DFT results

bare (110)-oriented molybdenum surface, C atom (in C4F4; bonded to C and F, and to 3 Mo of the surface) of reacted hexafluorobutadiene (split into C4F4 (on Mo) and 2 × F (on Mo)), coverage = 0.89/nm2; RPBE ΔSCF on r2SCAN+rVV10 geometries (remark: its lab check passed, but had no case like this; other products may be lower); C 1s core-level binding energy (CLBE, Fermi-level reference, aligned to one measured peak): 285.28 eV